With DFT-r2SCAN, we obtain for MgAl2S4 (space group I-4, #82) a B0 of 45 GPa. Calculations on Y2Mg17 (space group R-3m, #166) with DFT-r2SCAN yield a magnetic moment per atom of 0.0 μB per atom. Calculations on Al6TeO12 (space group R-3, #148) (temperature: 300) with DFT-r2SCAN yield a κL along the highest-κ direction at 300 K (r2SCAN, BTE) of 23.58 W/m-K, a r2SCAN-BTE orientationally averaged lattice thermal conductivity at 300 K in the isotopically pure limit of 22.14 W/m-K, a four-phonon scattering fraction for heat-carrying modes at 300 K from the Boltzmann transport equation with r2SCAN of 1.8 %, a MFP below which phonons contribute 50% of κ_lat at 300 K (r²SCAN, BTE) of 70.8 nm, a κL along a at 300 K (BTE, r2SCAN) of 21.01 W/m-K and a phonon thermal conductivity along b at 300 K from r²SCAN Boltzmann transport calculations of 21.01 W/m-K. Calculations on Na2InGaSn4 (space group P2_1, #4) with r2SCAN+rVV10 yield a B0 of 40 GPa. Calculations on Sr4La5C18 (space group P4/mmm, #123) with DFT-r2SCAN yield a magnetic moment per atom of 0.0 μB per atom. With DFT-r2SCAN, we obtain for Zr4CN (space group I4_1md, #109) a density of 6.49 g/cm3, an energy above the lowest-energy combination of other phases of 32 meV per atom, an E_coh per atom of 6.89 eV/atom and a D(EF) of 0.62 per eV per atom. With DFT-r2SCAN, we obtain for RbSnBi (space group P63mc) a magnetic moment per atom of 0.0 μB per atom. Calculations on Pb2Te7O16 (space group C2, #5) with PBE0 yield a magnetic moment per atom of 0.0 μB per atom. Calculations on Ni3Pt3Rh4Ir2O18 (space group P3) with HSE06, on the structure from r2SCAN+U yield a high-frequency dielectric constant ε∞ of 8.58. With DFT-r2SCAN, we obtain for TbGaH2 (space group Cmcm, #63) (remark: 4f levels left out) a calculated band gap of 0.0 eV. With r2SCAN+rVV10, we obtain for RbSr10SnSb9 (space group Iba2, #45) a magnetic moment per atom of 0.0 μB per atom. With isotropic Eliashberg theory in PBEsol, we obtain for Nb5C4N (space group C2/m) a superconducting transition temperature from isotropic Eliashberg theory of 15.4 K. Calculations on Ge2Te (space group Cmcm) with DFT-HSE06 yield a calculated band gap of 0.0 eV. With G0W0 from r2SCAN, with spin-orbit coupling where it matters, at 300 K, we obtain for CuAu-ordered GaSb0.5As0.5 a m*_DOS (holes, G0W0) of 0.23 m_0. Calculations on the (101) facet of HgGaAlGeP4 (space group P2_1, #4) with DFT-r2SCAN yield an ionization potential of 5.5 eV. With PBEsol, with HSE06's band energies, we obtain for B3 BeTe (carriers: holes) a full-matrix-element hole mobility along the axis where it is largest of 520 cm² V⁻¹ s⁻¹, a weighted hole mobility μ(m*_DOS/me)^(3/2) of 260 cm² V⁻¹ s⁻¹, a momentum scattering time of holes of 120 fs, an absolute value of the Seebeck coefficient S at p = 10¹⁸ cm⁻³ (p-type, same model) of 380 μV K⁻¹, a relative contribution of acoustic modes to the resistivity of holes, to the nearest 5% of 30 % and a HSE06 valence-band density-of-states mass of 0.64 m_0. Calculations on LiTaRe4 (space group F-43m, #216) with DFT-r2SCAN yield an atomic volume of 16 Å^3/atom. With r2SCAN+rVV10, we obtain for the (111) facet of Sr2HfSe4 (space group Pbam, #55) a surface energy γ of 0.6 J m-2. Calculations on PbPt6O8 (space group Pm-3, #200) with phonons alone in r2SCAN, at 300 K yield a mean free path of conduction electrons at 300 K with the r2SCAN meta-GGA of 18.2 nm. Calculations on Bi2O(SeO3)2 (space group P42/ncm) with r2SCAN+rVV10 yield a shear modulus of 31 GPa and a Young modulus of 83 GPa. With DFT (LDA), we obtain for LaAsO (space group Cmcm, #63) a calculated band gap of 0.0 eV. Calculations on K2CdZn2GeTe6 (space group C2/c, #15) (temperature: 300) with Boltzmann equation in PET-MAD, on a structure that the potential relaxed and DFT didn't yield a mean LTC at 300 K (phonon Boltzmann equation, machine-learned force field) of 0.28 W/m-K, a largest principal value of the lattice thermal conductivity tensor at 300 K (machine learning interatomic potential, phonon BTE) of 0.37 W/m-K, a κL along the lowest-κ direction at 300 K (MLIP, BTE) of 0.18 W/m-K, a κL anisotropy (max/min) at 300 K from the phonon BTE with an ML potential of 2.04, a MLIP-BTE average κ_lat at 300 K with no isotope scattering of 0.28 W/m-K and an average phonon linewidth-to-frequency ratio at 300 K from the Boltzmann transport equation with a machine-learned interatomic potential of 6.10 %. With revTPSS, we obtain for CsK4Ba (space group P-3m1, #164) an enthalpy of formation of 0.1 eV/atom. With DFT-r2SCAN, we obtain for Ni5Al4Ge (space group R-3m, #166) an atomic volume of 12 Å^3/atom.